Calculated properties

hafnium sulfide (HfS2) (space group P-3m1), 1T polytype, in tension along [0001], other stresses relaxed
functional: r2SCAN+rVV10
transverse strain perpendicular to the loading direction and to [2-1-10] at 1% tensile strain: 0.0 %
transverse strain perpendicular to the loading direction and to [2-1-10] at 2.5% tensile strain: -0.1 %
transverse strain perpendicular to the loading direction and to [2-1-10] at 5% tensile strain: -0.1 %
transverse strain perpendicular to the loading direction and to [2-1-10] at 7.5% tensile strain: -0.1 %
transverse strain perpendicular to the loading direction and to [2-1-10] at 8.8% tensile strain: -0.2 %
transverse strain perpendicular to the loading direction and to [2-1-10] at 10% tensile strain: -0.2 %